Computed values

Crystal, Symmetry, System, Functional, Remark, E_vac − E_VBM [eV]
1T-SSeSn, -, "ultrathin sheet, thickness of 3 layers", PBEsol+D3, doubtful, 6.65
Be₂IP, R3m, "ultrathin sheet, 1-layer slab", DFT-HSE06, doubtful, 5.73